* tantalum zinc bromide Ta2ZnBr6 in C2/m, #12: SOGGA (remark: doubtful: it includes the strain energy of another functional's geometry) enthalpy of formation -0.79 eV/atom
* Nb-Pd compound NbPd in P4/mmm, #123: PBEsol enthalpy of formation -0.34 eV/atom